tetragonal AuPt4 in I4/m | r2SCAN+SOC | electronic density of states near the Fermi level (within about 0.2 eV): 1.188 states/eV per atom
Mg2Zr2Zn, (001) film, about 10 Å thick (on the ordered crystal's own axes), with In for the outermost Mg | DFT-PBEsol | electronic density of states near the Fermi level (within about 0.2 eV): 1.126 states/eV per atom
hexagonal InNi2Y in P6_3/mmc | DFT-HSE06 | electronic density of states near the Fermi level (within about 0.2 eV): 0.490 states/eV per atom
LuAlSi in Cmcm, (110) surface, 14.7 Å film | DFT-PBEsol | electronic density of states near the Fermi level (within about 0.2 eV): 0.420 states/eV per atom
CuAg2Mg, (110) thin film, about 11 Å thick, with Li for the outermost Ag | DFT (LDA) (remark: doubtful) | electronic density of states near the Fermi level (within about 0.2 eV): 0.432 states/eV per atom
VNiGe in P21/m, (001) surface, 20.1 Å film | DFT-HSE06 | electronic density of states near the Fermi level (within about 0.2 eV): 0.412 states/eV per atom
tetragonal Ta2TiSi2(100) in P4/mbm, 13.2 Å film | DFT-PBEsol | electronic density of states near the Fermi level (within about 0.2 eV): 0.619 states/eV per atom
tetragonal PtBaSi3(100) in I4mm, 11.0 Å film | DFT-PBEsol | electronic density of states near the Fermi level (within about 0.2 eV): 0.418 states/eV per atom
orthorhombic Pd2Co(001) in Immm, 12.1 Å film | AM05 | electronic density of states near the Fermi level (within about 0.2 eV): 1.207 states/eV per atom | electron spin polarization in an energy window around EF: -78.98 % | largest on-site spin moment: 2.071 Bohr magnetons
monoclinic MoZr3C2N2(010) in Cm, 6.4 Å film | DFT-r2SCAN | electronic density of states near the Fermi level (within about 0.2 eV): 0.391 states/eV per atom
orthorhombic Ag2ClF2(001) in Fddd, 4.7 Å film | optB88-vdW | electronic density of states near the Fermi level (within about 0.2 eV): 0.522 states/eV per atom
cubic RhCa8 in Fm-3m | MGGAC (remark: doubtful) | electronic density of states near the Fermi level (within about 0.2 eV): 0.795 states/eV per atom
trigonal InAuNi2Sb(11-20) in P3m1, 8.5 Å film | DFT-PBEsol | electronic density of states near the Fermi level (within about 0.2 eV): 0.545 states/eV per atom
hexagonal InCuSc(10-10) in P-62m, 12.7 Å film | r2SCAN+SOC | electronic density of states near the Fermi level (within about 0.2 eV): 0.550 states/eV per atom
tetragonal CuAgLa2(110) in P4/mmm, 10.5 Å film | DFT-HSE06 (remark: doubtful) | electronic density of states near the Fermi level (within about 0.2 eV): 0.839 states/eV per atom
tetragonal AgHoTe2 in P-42_1m | DFT-PBEsol | electronic density of states near the Fermi level (within about 0.2 eV): 1.237 states/eV per atom | electron spin polarization in an energy window around EF: -84.43 % | largest on-site spin moment: 3.668 Bohr magnetons
orthorhombic AlCu3Ti2 in Cmmm | DFT-r2SCAN | electronic density of states near the Fermi level (within about 0.2 eV): 0.540 states/eV per atom | electron spin polarization in an energy window around EF: 13.36 % | largest on-site spin moment: 0.538 Bohr magnetons
orthorhombic AuCaSr2(110) in Pnma, 9.4 Å film | optB86b-vdW | electronic density of states near the Fermi level (within about 0.2 eV): 0.904 states/eV per atom
trigonal Sn4CuAuNi2(10-10) in P-3m1, 10.5 Å film | DFT-HSE06 | electronic density of states near the Fermi level (within about 0.2 eV): 0.424 states/eV per atom
cubic PtSrRa2O6(110) in Fm-3m, 12.1 Å film | DFT-r2SCAN | electronic density of states near the Fermi level (within about 0.2 eV): 1.012 states/eV per atom
MgCa4Sr, (110) thin film, about 8 Å thick (on the ordered crystal's own axes), with La for the outermost Ca | DFT-r2SCAN | electronic density of states near the Fermi level (within about 0.2 eV): 1.344 states/eV per atom
tetragonal PtIrLaSi2(100) in P4/nmm, 8.4 Å film | DFT-r2SCAN | electronic density of states near the Fermi level (within about 0.2 eV): 0.565 states/eV per atom
tetragonal In3Hf5(110) in P4/mmm, 8.7 Å film | DFT-r2SCAN | electronic density of states near the Fermi level (within about 0.2 eV): 1.036 states/eV per atom
cubic Au12Ge(001) in Im-3, 11.5 Å film | DFT-r2SCAN (remark: doubtful) | electronic density of states near the Fermi level (within about 0.2 eV): 0.362 states/eV per atom